DFT results

| Compound | Theory | Remark | Atomic exchange rate per path, adatom with surface atom, at 25 °C [s⁻¹] | Atomic exchange rate per path, adatom with surface atom, at 100 °C [s⁻¹] | Atomic exchange rate per path, adatom with surface atom, at 250 °C [s⁻¹] | Atomic exchange rate per path, adatom with surface atom, at 400 °C [s⁻¹] |
|---|---|---|---|---|---|---|
| lone Cu adatom on an Mo-doped Cu(111) surface (1/4 of top-layer sites substituted) | transition-state theory on PBEsol | not checked against measurements; the added element's arrangement is assumed; the prefactor is assumed, and may be tenfold off | 330 | 32000 | 5.8e+06 | 1e+08 |
| a single Ru adatom on Nb(100) | transition-state theory on RPBE with r2SCAN+rVV10's prefactor | the same calculation in r2SCAN+rVV10 missed its lab check on barriers; the prefactor is assumed, and may be tenfold off | 7.9e-18 | 7.3e-12 | 4.6e-05 | 0.27 |
| one adsorbed W atom on an Al(111) substrate | transition-state theory on r2SCAN+rVV10 | this method missed its lab check on barriers; the search for paths was incomplete; a lower route may have been missed; functionals disagree on its spin; the prefactor is assumed, and may be tenfold off | 9.8e+08 | 7.1e+09 | 7.4e+10 | 2.9e+11 |
| Mo monomer on Ta(110) with a quarter of the first-layer atoms replaced by Zn | transition-state theory on PBEsol with r2SCAN+rVV10's prefactor | not checked against measurements; the added element's arrangement is assumed; the prefactor is assumed, and may be tenfold off | 7.4e-05 | 0.19 | 1500 | 210000 |
| Ru monomer on Co(0001) with a quarter of the first-layer atoms replaced by Bi | transition-state theory on r2SCAN+rVV10 with RPBE's prefactor | not checked against measurements; the search for paths was incomplete; the adatom is metastable, as it's lower once it enters or rearranges the surface; the added element's arrangement is assumed; the prefactor is assumed, and may be tenfold off | 1800 | 120000 | 1.4e+07 | 2e+08 |
| lone W adatom on an Si-doped W(110) surface (1/4 of top-layer sites substituted) | transition-state theory on PBEsol with r2SCAN+rVV10's prefactor | not checked against measurements; the added element's arrangement is assumed; the prefactor is assumed, and may be tenfold off | 440 | 43000 | 7.9e+06 | 1.4e+08 |
| a single W adatom on Ru(0001) with In in a quarter of its top layer | transition-state theory on RPBE with PBEsol's prefactor | not checked against measurements; the added element's arrangement is assumed; the prefactor is assumed, and may be tenfold off | 2e-25 | 5.9e-18 | 1.9e-09 | 0.00010 |
| one adsorbed Mo atom on an Ir(110) substrate | transition-state theory on PBEsol | the same calculation in r2SCAN+rVV10 missed its lab check on barriers; the prefactor is assumed, and may be tenfold off | 0.00028 | 0.42 | 1700 | 170000 |
| lone Mo adatom on an Ir-doped Mo(110) surface (1/4 of top-layer sites substituted) | transition-state theory on RPBE with r2SCAN+rVV10's prefactor | not checked against measurements; the added element's arrangement is assumed; the prefactor is assumed, and may be tenfold off | 1e-16 | 5.4e-11 | 0.00018 | 0.76 |
| a single Ru adatom on Ag(110) | transition-state theory on r2SCAN+rVV10 | this method missed its lab check on barriers; the adatom is metastable, as it's lower once it enters or rearranges the surface; the prefactor is assumed, and may be tenfold off | 5.4e+06 | 7.3e+07 | 1.4e+09 | 7.5e+09 |
| a single W adatom on Rh(100) | transition-state theory on PBEsol with r2SCAN+rVV10's prefactor | the same calculation in r2SCAN+rVV10 missed its lab check on barriers; the adatom is metastable, as it's lower once it enters or rearranges the surface; the prefactor is assumed, and may be tenfold off | 0.0025 | 2.5 | 6700 | 530000 |
| isolated Ru_ad on Ti(0001) (biaxial tension, ε = 3%) | transition-state theory on RPBE with PBEsol's prefactor | not checked against measurements; the prefactor is assumed, and may be tenfold off | 1.7e-07 | 0.0012 | 30 | 8100 |